First-principles data

| Crystal | Symmetry | System | Functional | Result |
|---|---|---|---|---|
| Ba2NiBiO6 | Fm-3m | Mn substituting for Ni, 1 in 4 | PBEsol | substitution energy E_sub -3.46 eV |
| orthorhombic La2Cu2Ga | Immm, No. 71 | (100) facet, 6.4 Å film | r2SCAN+SOC | calculated band gap 0.00 eV |